Calculated properties

compound & symmetry & system & theory & result \\
\hline
4H-niobium diselenide & P$\bar{6}$m2, hexagonal & bromine at the selenium position (BrSe) (site 1 of 4), 1/24 substitution & r2SCAN+D3(BJ) & energy of substitution -0.63 eV \\
SnGe10Si & P3m1 & neutral Si vacancy, 48-atom cell & BEEF-vdW & calculated E$_{LUMO}$ − E$_{HOMO}$ 0.000 eV \\